Calculated properties

Q: What does r2SCAN give for Cu at an interstitial site (Cuᵢ) in zinc-blende InAs (F4̄3m, cubic) (charge +1) (remark: the host's gap nearly or wholly closes in this functional)?
A: The radial force constant kr between Cu and each of its 3 nearest As neighbours is 2.2 eV/Å² and the radial force constant kr between Cu and each of its 3 nearest In neighbours is 1.7 eV/Å².